Simulation summary

Within TASK, Ba2ZnO3 (#36) (remark: doubtful) is found to have a direction-averaged hole mass mh (harmonic mean) of 1.373 m_0.
CsCN (#59) was studied in PBEsol (remark: doubtful), where its direction-averaged hole mass mh (harmonic mean) equals 1.984 m_0.
NaIrS2 (#164) was studied in r2SCAN, where its direction-averaged hole mass mh (harmonic mean) equals 0.914 m_0.
BaSrZr2O6 (#44) was studied in r2SCAN (remark: doubtful), where its direction-averaged hole mass mh (harmonic mean) equals 2.375 m_0.
BaCaPCl (#160) was studied in WC+SOC, where its direction-averaged hole mass mh (harmonic mean) equals 0.875 m_0.
Within r2SCAN, YAgS2 (#113) is found to have a direction-averaged hole mass mh (harmonic mean) of 0.675 m_0.
GeSi9 (#160) was studied in PBEsol, where its direction-averaged hole mass mh (harmonic mean) equals 0.206 m_0, its G_VRH equals 60.66 GPa, its Young's modulus (Voigt–Reuss–Hill average) equals 149.0 GPa, its C11 equals 179.7 GPa and its C12 equals 51.81 GPa.
Within r²SCAN+D3(BJ), Mg2GaSbN4 (Pmn21) (remark: doubtful) is found to have a direction-averaged hole mass mh (harmonic mean) of 0.738 m_0.